crystal; symmetry; system; functional; result
RbO4Br; Pnma, No. 62; neutral H at an interstitial site, calculated in a cell of 48 atoms; r2SCAN+rVV10; "net spin moment of the cell 1 μB; largest spin moment on one atom 0.538 μB"
Na5NpO6; C2/m; neutral O vacancy (site 2 of 2), 36-atom cell; GGA-PBEsol; net spin moment of the cell 2 μB